Calculated properties

Compound; System; Method; Remark; log10 of the uptake rate ratio, TiN(100) versus Si₃N₄, 250 °C; log10 of the uptake rate ratio, TiN(100) versus Si₃N₄, 400 °C; log10 of the uptake rate ratio, TiN(100) versus Si₃N₄, 550 °C
bare TiN(100) versus amorphous Si3N4 with 4.3 NH2 and 4.3 NH per nm²; initial uptake of Si2Cl6 with no inhibitor, precursor at 10 Pa; transition-state theory on optB88-vdW//r2SCAN+rVV10 (no better than guessing on published processes); "r2SCAN+rVV10 missed its lab check on sticking probabilities; first steps on ideal surfaces, not a film's selectivity; one patch of a glass that a learned potential made; the slab has a lower form; this approach missed its lab check on selectivity; uptake on TiN(100) may be too high"; 0.9; 2.1; 2.7